DFT results

[r²SCAN+rVV10] CsSbO3 (R-3): magnetic moment per atom = 0.00 Bohr magnetons per atom
[r2SCAN] Ga7Ni2Y2Ge (I4mm): magnetic moment per atom = 0.00 Bohr magnetons per atom
[r²SCAN+U] Mo2VO6 (P42/mnm): magnetic moment per atom = 0.56 Bohr magnetons per atom
[r2SCAN] YRh4B4 (P42/nmc): magnetic moment per atom = 0.00 Bohr magnetons per atom
[r²SCAN+U] V2NaO4 (Pmmn) (remark: the magnetic order is undecided): magnetic moment per atom = 0.43 Bohr magnetons per atom
[r2SCAN] Ni5Si2 (Cccm): magnetic moment per atom = 0.00 Bohr magnetons per atom
[PBEsol] Cu2ZrP2 (P-3m1): magnetic moment per atom = 0.00 Bohr magnetons per atom
[r2SCAN] Mg3BaSi4O12 (C2): magnetic moment per atom = 0.00 Bohr magnetons per atom